First-principles data

aqueous cleavage of the Si-N bond of Si(SiH3)(NH2)2-NHSiH3 (a cluster model of silicon-rich nitride) by HF2⁻, with 3 extra explicit water molecules and 1 M etchant, via an associative route | ωB97M-V/C-PCM//B3LYP-D4 (remark: this method missed its lab check) | Gibbs energy ΔG at 25 °C of the third intermediate (an adduct) referenced to infinitely separated reactants: 34.0 kJ mol⁻¹ | free energy of the H-transfer transition state TS4 relative to the isolated reactants at 25 °C: 39.5 kJ mol⁻¹ | ΔG of adduct intermediate IM4 with respect to the separate reactants at 25 °C: 39.0 kJ mol⁻¹ | Gibbs free energy at 25 °C of the fifth transition structure (breaking Si–N bond) referenced to the infinitely separated reactants: 41.2 kJ mol⁻¹ | G(product complex) − G(separated reactants) at 25 °C: -33.2 kJ mol⁻¹
aluminum-doped tetragonal ZrO2 (space group P42/nmc) with Al on 6.25% of its cation sites and compensating vacancies on 1.56% of its O sites, film constrained in plane to the (111) net of the polar phase, biaxially strained by +2%, own lowest-energy orientation, alloy modeled by one Zr30Al2O63 SQS | r²SCAN+rVV10 (remark: the tetragonal cell is distorted, and is tetragonal only on average) | mean Born effective charge on Al atoms: 3.21 e | mean Born effective charge on Zr atoms: 5.33 e | mean Born effective charge on O atoms: -2.64 e
silicon (100)-(2×1) with a single hydrogen on each dimer atom, after adsorbing 2.5 HF per square nanometre, 1.18 nm² surface cell | r²SCAN+rVV10 (remark: a rebuilt layer, which a real surface needn't reach; from a provisional projection) | mean F-Si ICOHP for added F bonded to 1 Si: -8.65 eV | mean F-Si bond order (ICOBI) for added F bonded to 1 Si: 0.67
a-SiO2 slab with 4.1 surface OH per nm², reaction [C2F3O2]* + Hf(NMe2)4 → NMe2* + [C2F3O2]Hf(NMe2)3 (Hf(NMe2)4 = tetrakis(dimethylamido)hafnium) at a full inhibitor layer of CF3COOH (bound by CF3COOH + OH* → C2O2F3* + H2O; 3.4 per nm²), 1.45 nm² surface unit cell, gas-phase pressure of 10 Pa | transition-state theory on r²SCAN+rVV10 (remark: not checked against measurements; a higher saddle may lie on the way; from a constrained structure, not a true saddle; one patch of a glass that a learned potential made; the slab has a lower form; with estimated vibrations) | kB T² d ln k/dT for the reaction from the adsorbed state at 250 °C: 0.02 eV | log₁₀ of the Arrhenius prefactor for the surface reaction starting from the adsorbed state, in s⁻¹, at 250 °C: 13.1 | log10 of the rate constant from the adsorbed state in s⁻¹ at 250 °C: 12.9 | log10 γ (γ = reaction probability per collision) at 250 °C: -4.0
amorphous InGaZnO4 of low density (4.75 g/cm³), O atom (bonded to 1 In, 1 Ga and 1 Zn; 3.51 Å from the defect) at interstitial H (charge -1; as H on metal; nearest metals Ga at 1.6 Å, In at 2.9 Å, Zn at 2.9 Å, In at 3.1 Å and Zn at 3.1 Å) | HSE06 on r²SCAN geometries (remark: such values missed their lab check; a learned potential made the glass; the structure isn't a minimum in HSE06; usually not the lowest form at this charge; includes a lasting rearrangement of the glass) | ¹⁷O C_Q: 5.16 MHz
(0001) face of 4H-SiC with a single hydrogen atom on every outermost silicon, reaction Si-H* + RuO4 → Si-(RuO4·H)*, 0.98 nm² supercell | r²SCAN+rVV10 (remark: this method missed its lab check on barriers; on the hexagonally stacked one of this polytype's two terraces) | activation energy Ea referenced to the adsorbed state: 0.50 eV | transition-state level, with the zero of energy at the separated reactants: 0.22 eV
gas-phase dissociation ZrCpF3⁺ → ZrCpF2⁺ + F | ωB97M-V//ωB97X-D3(BJ) (remark: not checked against measurements) | D(0 K): 3.96 eV
TaRhSi (space group No. 62), r2SCAN cell and atomic positions, with c > a > b | DFT-PBEsol | G/A (ballistic) across (001): 0.142 ×10¹⁵ S/m² | G/A (ballistic) across (100): 0.139 ×10¹⁵ S/m² | G/A (ballistic) across (010): 0.175 ×10¹⁵ S/m² | G/A (ballistic) across (110): 0.164 ×10¹⁵ S/m² | G/A (ballistic) across (101): 0.138 ×10¹⁵ S/m² | G/A (ballistic) across (011): 0.170 ×10¹⁵ S/m²